Task: estimate the transition-state theory on r²SCAN+rVV10 with PBEsol's prefactor result for a single Rh adatom on a bilayer of Ir adopting the in-plane lattice of Rh(111) (remark: not checked against measurements; the program warned about an electronic state; the slab's magnetism may be an artefact; the added element's arrangement is assumed).
Answer: Γ_hop per path in the easiest direction at 25 °C 6.8e+08 s⁻¹, Γ_hop per path in the easiest direction at 100 °C 3.5e+09 s⁻¹, Γ_hop per path in the easiest direction at 250 °C 2.2e+10 s⁻¹ and Γ_hop per path in the easiest direction at 400 °C 6.2e+10 s⁻¹